Computed values

We ran rVV10 on 2H-niobium disulphide (space group P6<sub>3</sub>/mmc, hexagonal) (+1.2% biaxial strain in the (0001) plane) and found that its near-Fermi-level density of states (DOS, window half-width ≈ 0.2 eV) is 1.010 states/eV per atom, its energy relative to the unstrained structure is 4.056 meV atom⁻¹ and its mean in-plane stress σ<sub>∥</sub> (positive = tensile) is 2.576 GPa.